Simulation summary

Crystal, System, Method, Remark, "Minimum segregation energy over all sites, relative to a substitutional site in bulk Ag (negative if bound) [eV]"
P at the Σ11 (113)[1-10] symmetric tilt grain boundary in fcc Ag, one solute atom per 0.70 nm², RPBE, the same calculation in r2SCAN missed its lab check, -0.06